First-principles data

| formula | case | functional | remark | result |
|---|---|---|---|---|
| Mo(C6H6)2 adsorbed on Ru(0001)-(2×2)-O with 0.25 ML O in hcp hollows | coverage 0.99 per nm², intact | r2SCAN+rVV10 | not checked against measurements; partly dissociated, with a bond stretched by over 18%; at best metastable, as a reacted form is lower in r2SCAN+rVV10; a bond of the surface opens | adsorption energy (negative if bound) -2.01 eV |
| N2 on CO-precovered Mo(110) (10.7 CO/nm²) | 1.12 nm² cell | optB88-vdW//rev-vdW-DF2 | the same calculation in rev-vdW-DF2 missed its lab check on clean surfaces; the layer rearranges into a higher form than its reference, and a lower one may exist | adsorption energy E_ads (negative = bound) 0.09 eV; ΔE_ads relative to the clean surface (positive = weaker adsorption) 1.59 eV |
| iPrOH adsorbed on hydroxylated monoclinic HfO2(-111), with 2.3 terminal OH, 2.3 bridging OH and 2.3 H2O per nm² | coverage 0.76 per nm², intact | r2SCAN+rVV10 | not checked against measurements | adsorption energy (negative if bound) -1.30 eV |
| CO adsorbed on α-cristobalite SiO2(101) with 4.9 Cl per nm² | coverage 0.61 per nm², intact | RPBE-D3//r2SCAN+rVV10 | not checked against measurements | adsorption energy (negative if bound) -0.13 eV |
| SiBr2 adsorbed on Sc/Si-terminated ScSi(010) (axes c < a < b) | - | RPBE//rev-vdW-DF2 | the same calculation in rev-vdW-DF2 missed its lab check | adsorption energy E_ads (negative = bound) -2.56 eV; reaction energy to form it from the gases HBr, SiH4 and H2 -2.69 eV |
| Hhfac adsorbed on Ir(100) | Hhfac: hexafluoroacetylacetone (enol) | optB88-vdW//rev-vdW-DF2 | the same calculation in rev-vdW-DF2 missed its lab check | adsorption energy E_ads (negative = bound) -2.43 eV; formation energy referenced to gas-phase H2O, CH4, HF and H2 7.11 eV |
| Ni(iPr-amd)2 adsorbed on Ni/Si-terminated NiSi(111) precovered with 3.9 I per nm² | 1.54 nm² cell, iPr-amd: N,N'-diisopropylacetamidinate | r2SCAN+rVV10//rev-vdW-DF2 | the same calculation in rev-vdW-DF2 missed its lab check on clean surfaces | adsorption energy E_ads (negative = bound) -1.57 eV |
| Al(N(CH3)2)3 adsorbed on Al/Ni-terminated NiAl(110) precovered with 2.4 acac per nm² | 1.64 nm² cell, acac: acetylacetonate | r2SCAN+rVV10//rev-vdW-DF2 | the same calculation in rev-vdW-DF2 missed its lab check on clean surfaces | adsorption energy E_ads (negative = bound) -0.98 eV; ΔE_ads relative to the clean surface (positive = weaker adsorption) 1.78 eV |
| SiH3(NMe2) adsorbed on bare β-Si3N4(10-10) | coverage 0.76 per nm², intact | rev-vdW-DF2//r2SCAN+rVV10 | not checked against measurements; at best metastable, as a reacted form is lower in r2SCAN+rVV10 | adsorption energy (negative if bound) -2.55 eV |